the aqueous cleavage of the Sb-O bond of Sb(OH)2-OSb(OH)2 (a cluster model of the native oxide of a III-V compound of Sb) by acid hydrolysis with H3O⁺, 3 further explicit waters, etchant at 1 mol/L, associative path | LC-ωPBE-D3(BJ)/SMD//B3LYP-D4 (remark: this method missed its lab check; probably too high, as the hydronium must stay beside the bond) | effective activation Gibbs energy at 25 °C (maximum rise above the lowest preceding minimum, reactants included): 24.4 kJ/mol | log10 of the pseudo-first-order Eyring rate constant per bond in s⁻¹ at 25 °C and 1 mol/L etchant: 8.5
aqueous-phase silicon–nitrogen bond cleavage by HF with participation of H3O⁺ in hydrogen-rich nitride or polysilazane modeled as the SiH(NH2)2–NHSiH3 cluster, 3 further explicit waters, etchant at 1 mol/L, its parts already together, a second alternative to the lowest path found, associative path | ωB97M-V/SMD//B3LYP-D4 (remark: this method missed its lab check; ωB97M-V's Si-N barriers are far below those from measured etch rates) | effective activation Gibbs energy at 25 °C (maximum rise above the lowest preceding minimum, reactants included): 30.9 kJ/mol
Mo–O bond scission in aqueous MoO2(OH)-OMoO2OH, a molecular model of MoO3, by H2O with the aid of NH3, 1 M etchant, +3 explicit H2O, hydrolytic cleavage | ωB97M-V/SMD//B3LYP-D4 (remark: this method missed its lab check; the metal has fewer neighbors than in many solids, so may react far more easily than its film; the metal may hold too few waters; ωB97M-V's barriers on metals are below measured ones; forms with a further bridge, which can be much lower, were left out) | effective activation Gibbs energy at 25 °C (maximum rise above the lowest preceding minimum, reactants included): 32.1 kJ/mol | log10 of the pseudo-first-order Eyring rate constant per bond in s⁻¹ at 25 °C and 1 mol/L etchant: 7.2
HF attack on a Ge(OH)2F-SiH3 cluster representing SiGe with Ge–Si bond rupture in aqueous medium, microsolvated by 3 extra waters, 1 mol/L etchant, associative route | r²SCAN-D4/SMD//B3LYP-D4 (remark: this method missed its lab check; ωB97M-V's barriers for Ge and SiGe are far above those from measured etch rates) | effective activation Gibbs energy at 25 °C (maximum rise above the lowest preceding minimum, reactants included): 164.2 kJ/mol | log10 of the pseudo-first-order Eyring rate constant per bond in s⁻¹ at 25 °C and 1 mol/L etchant: -16.0
the aqueous cleavage of the Si-H bond of Si(AsH2)(SiH3)(OH)-H (a cluster model of silicon with arsenic) by HF2⁻, 3 further explicit waters, etchant at 1 mol/L, associative path | PBE0-D3(BJ)/SMD//B3LYP-D4 (remark: this method missed its lab check) | effective activation Gibbs energy at 25 °C (maximum rise above the lowest preceding minimum, reactants included): 54.5 kJ/mol | log10 of the pseudo-first-order Eyring rate constant per bond in s⁻¹ at 25 °C and 1 mol/L etchant: 3.2
the aqueous cleavage of the Si-O bond of Si(OH)3-OSiH3 (a cluster model of SiO2) by water (helped by NH4⁺), 3 further explicit waters, etchant at 1 mol/L, an alternative to the lowest path found, associative path | PBE0-D3(BJ)/SMD//B3LYP-D4 (remark: this method missed its lab check) | effective activation Gibbs energy at 25 °C (maximum rise above the lowest preceding minimum, reactants included): 81.9 kJ/mol
aqueous cleavage of the Si-O bond of Si(OH)F2-OH by OH⁻, microsolvated by 3 extra waters, 1 mol/L etchant, associative route | DLPNO-CCSD(T)/CBS//B3LYP-D4 plus ωB97M-V/SMD solvation (remark: this method missed its lab check) | effective activation Gibbs energy at 25 °C (maximum rise above the lowest preceding minimum, reactants included): 78.0 kJ/mol | log10 of the pseudo-first-order Eyring rate constant per bond in s⁻¹ at 25 °C and 1 mol/L etchant: -0.9
the aqueous cleavage of the Si-N bond of Si(OH)2-NH in the ring Si(OH)2NH(SiH2NH) (a cluster model of silicon nitride) by OH⁻, 3 further explicit waters, etchant at 1 mol/L, associative path | DLPNO-CCSD(T)/CBS//B3LYP-D4 plus ωB97M-V/SMD solvation (remark: this method missed its lab check; ωB97M-V's Si-N barriers are far below those from measured etch rates) | effective activation Gibbs energy at 25 °C (maximum rise above the lowest preceding minimum, reactants included): 47.7 kJ/mol | log10 of the pseudo-first-order Eyring rate constant per bond in s⁻¹ at 25 °C and 1 mol/L etchant: 4.4
ethylenediamine-promoted Si–O bond hydrolysis of the SiO2 cluster model Si(OSiH3)(OH)2-OSiH3 in water, microsolvated by 3 extra waters, 1 mol/L etchant, associative route | ωB97M-V/SMD//B3LYP-D4 (remark: this method missed its lab check) | effective activation Gibbs energy at 25 °C (maximum rise above the lowest preceding minimum, reactants included): 52.9 kJ/mol | log10 of the pseudo-first-order Eyring rate constant per bond in s⁻¹ at 25 °C and 1 mol/L etchant: 3.5 | common logarithm of the per-bond second-order rate constant k2 in L mol⁻¹ s⁻¹ (Eyring theory, 25 °C, infinite dilution): 3.7
aqueous-phase Ge–Ge cleavage reaction of GeH2F-GeH3 (a cluster model for Ge) with HF, microsolvated by 3 extra waters, 1 mol/L etchant, associative route | LC-ωPBE-D3(BJ)/SMD//B3LYP-D4 (remark: this method missed its lab check; ωB97M-V's barriers for Ge and SiGe are far above those from measured etch rates) | effective activation Gibbs energy at 25 °C (maximum rise above the lowest preceding minimum, reactants included): 148.8 kJ/mol | log10 of the pseudo-first-order Eyring rate constant per bond in s⁻¹ at 25 °C and 1 mol/L etchant: -13.3
Ge-H scission by HF2⁻ (aq., GeH(SiH3)2-H cluster for SiGe), 3 additional explicit water molecules, 1 M etchant, direct pathway without adduct formation | ωB97M-V/SMD//B3LYP-D4 (remark: this method missed its lab check; ωB97M-V's barriers for Ge and SiGe are far above those from measured etch rates) | effective activation Gibbs energy at 25 °C (maximum rise above the lowest preceding minimum, reactants included): 134.4 kJ/mol | log10 of the pseudo-first-order Eyring rate constant per bond in s⁻¹ at 25 °C and 1 mol/L etchant: -10.7 | common logarithm of the per-bond second-order rate constant k2 in L mol⁻¹ s⁻¹ (Eyring theory, 25 °C, infinite dilution): -10.7
the aqueous cleavage of the Si-O bond of Si(OH)3-OSi(OH)3 (a cluster model of SiO2) by HF, 3 further explicit waters, etchant at 1 mol/L, associative path | r²SCAN-D4/SMD//B3LYP-D4 (remark: this method missed its lab check) | effective activation Gibbs energy at 25 °C (maximum rise above the lowest preceding minimum, reactants included): 47.8 kJ/mol | log10 of the pseudo-first-order Eyring rate constant per bond in s⁻¹ at 25 °C and 1 mol/L etchant: 4.4
the aqueous cleavage of the Si-O bond of SiF3-OSi(OH)3 (a cluster model of SiO2) by HCl, 3 further explicit waters, etchant at 1 mol/L, its parts already together, associative path | PBE0-D3(BJ)/SMD//B3LYP-D4 (remark: this method missed its lab check) | effective activation Gibbs energy at 25 °C (maximum rise above the lowest preceding minimum, reactants included): 78.3 kJ/mol | log10(k_Eyring/s⁻¹) per bond at 25 °C with 1 mol/L pre-associated etchant: -0.9
Si–O bond-breaking reaction in HF-assisted aqueous hydrolysis of a low-k organosilicate, modeled by the Si(CH3)3-OSiH3 cluster, 3 additional explicit water molecules, 1 M etchant, direct pathway without adduct formation | PBE0-D3(BJ)/SMD//B3LYP-D4 (remark: this method missed its lab check) | effective activation Gibbs energy at 25 °C (maximum rise above the lowest preceding minimum, reactants included): 111.7 kJ/mol | log10 of the pseudo-first-order Eyring rate constant per bond in s⁻¹ at 25 °C and 1 mol/L etchant: -6.8
the aqueous oxidation of the Si-Si bond of SiF-Si under the dimer of a nine-atom cage cut from Si(100) and capped with H (a cluster model of silicon) by H2O2, 3 further explicit waters, etchant at 1 mol/L, multistep oxidation | ωB97M-V/SMD//B3LYP-D4 (remark: this method missed its lab check) | effective activation Gibbs energy at 25 °C (maximum rise above the lowest preceding minimum, reactants included): 84.5 kJ/mol | log10 of the pseudo-first-order Eyring rate constant per bond in s⁻¹ at 25 °C and 1 mol/L etchant: -2.0 | common logarithm of the per-bond second-order rate constant k2 in L mol⁻¹ s⁻¹ (Eyring theory, 25 °C, infinite dilution): -2.0
HF attack on a Ge(SiH3)(OH)2-SiH3 cluster representing SiGe with Ge–Si bond rupture in aqueous medium, 3 added explicit waters, c(etchant) = 1 mol/L, direct no-adduct path instead of the lowest path located | LC-ωPBE-D3(BJ)/SMD//B3LYP-D4 (remark: this method missed its lab check; ωB97M-V's barriers for Ge and SiGe are far above those from measured etch rates) | effective activation Gibbs energy at 25 °C (maximum rise above the lowest preceding minimum, reactants included): 165.1 kJ/mol
hydrolytic cleavage of the silicon–germanium bond of the SiGe model compound SiH(GeH3)2-GeH3 by H2O in an aqueous medium, associative reaction in pure water with 3 more waters included explicitly | ωB97M-V/SMD//B3LYP-D4 (remark: this method missed its lab check; ωB97M-V's barriers for Ge and SiGe are far above those from measured etch rates) | effective activation Gibbs energy at 25 °C (maximum rise above the lowest preceding minimum, reactants included): 119.6 kJ/mol | log10 of the per-bond transition state theory rate in s⁻¹ at 25 °C in pure H2O: -8.2
wet-etch step in which aqueous HF2⁻ cleaves the SiC or SiCO model cluster Si(OH)3-CH2SiH3 at the Si-C bond, microsolvated by 6 extra waters, 1 mol/L etchant, associative route | PBE0-D3(BJ)/SMD//B3LYP-D4 (remark: this method missed its lab check) | effective activation Gibbs energy at 25 °C (maximum rise above the lowest preceding minimum, reactants included): 143.7 kJ/mol | log10 of the pseudo-first-order Eyring rate constant per bond in s⁻¹ at 25 °C and 1 mol/L etchant: -12.4
aqueous Si-O scission with F⁻ as the etching species (Si(OSiH3)2(OH)-OH cluster for SiO2), microsolvated by 3 extra waters, 1 mol/L etchant, associative route | r²SCAN-D4/SMD//B3LYP-D4 (remark: this method missed its lab check) | effective activation Gibbs energy at 25 °C (maximum rise above the lowest preceding minimum, reactants included): 76.3 kJ/mol | log10 of the pseudo-first-order Eyring rate constant per bond in s⁻¹ at 25 °C and 1 mol/L etchant: -0.6
the aqueous cleavage of the Hf-O bond of HfF3-OSi(OH)3 (a cluster model of a silicate of Hf) by HF2⁻, 3 further explicit waters, etchant at 1 mol/L, a path on which the metal first binds the new group | LC-ωPBE-D3(BJ)/SMD//B3LYP-D4 (remark: this method missed its lab check; the metal has fewer neighbors than in many solids, so may react far more easily than its film; the metal may hold too few waters; ωB97M-V's barriers on metals are below measured ones; forms with a further bridge, which can be much lower, were left out) | effective activation Gibbs energy at 25 °C (maximum rise above the lowest preceding minimum, reactants included): 44.8 kJ/mol | log10 of the pseudo-first-order Eyring rate constant per bond in s⁻¹ at 25 °C and 1 mol/L etchant: 4.9
aqueous cleavage of the Si-C bond of Si(OH)3-CH=CH2 (a cluster model of a low-k film, as made or after a plasma) by OH⁻, microsolvated by 3 extra waters, 1 mol/L etchant, associative route | ωB97M-V/C-PCM//B3LYP-D4 (remark: this method missed its lab check; B3LYP-D4 and ωB97M-V disagree, so the saddle may be misplaced) | effective activation Gibbs energy at 25 °C (maximum rise above the lowest preceding minimum, reactants included): 101.5 kJ/mol | log10 of the pseudo-first-order Eyring rate constant per bond in s⁻¹ at 25 °C and 1 mol/L etchant: -5.0
hydrolytic cleavage of the silicon–tin bond of the SiGeSn model compound SiH2(OH)-SnH3 by H2O in an aqueous medium, direct mechanism in pure water, no adduct, 3 extra explicit H2O | PBE0-D3(BJ)/SMD//B3LYP-D4 (remark: this method missed its lab check) | effective activation Gibbs energy at 25 °C (maximum rise above the lowest preceding minimum, reactants included): 55.8 kJ/mol | log10 of the per-bond transition state theory rate in s⁻¹ at 25 °C in pure H2O: 3.0
Al–O bond scission in aqueous Al(OH)2(H2O)-OAl(OH)2(H2O), a molecular model of Al2O3, by H2O with the aid of NH3, 1 M etchant, +3 explicit H2O, hydrolytic cleavage | PBE0-D3(BJ)/SMD//B3LYP-D4 (remark: this method missed its lab check; the metal has fewer neighbors than in many solids, so may react far more easily than its film; the metal may hold too few waters; ωB97M-V's barriers on metals are below measured ones; forms with a further bridge, which can be much lower, were left out) | effective activation Gibbs energy at 25 °C (maximum rise above the lowest preceding minimum, reactants included): 42.6 kJ/mol | log10 of the pseudo-first-order Eyring rate constant per bond in s⁻¹ at 25 °C and 1 mol/L etchant: 5.3
aqueous cleavage of the Si-N bond of SiH-NH at a corner of the cage Si4(NH)6, whose other corners bear H (a cluster model of silicon nitride) by water, associative reaction in pure water with 3 more waters included explicitly | PBE0-D3(BJ)/SMD//B3LYP-D4 (remark: this method missed its lab check; ωB97M-V's Si-N barriers are far below those from measured etch rates) | effective activation Gibbs energy at 25 °C (maximum rise above the lowest preceding minimum, reactants included): 76.1 kJ/mol | log10 of the per-bond transition state theory rate in s⁻¹ at 25 °C in pure H2O: -0.5